With SOGGA, we obtain for the (110) surface plane of Fe₂CrV (F4̄3m) (film thickness 8.0 Å) a DOS within ~0.2 eV of E_F of 1.085 states/eV per atom, a spin polarization near the Fermi level of 6.29 % and a largest local spin magnetic moment μ_spin of 2.009 μ_B. Calculations on the (100) surface plane of Ag₂SrTe₂ (I4/mmm) (film thickness 8.4 Å) with HLE17 yield an EA of 4.04 eV.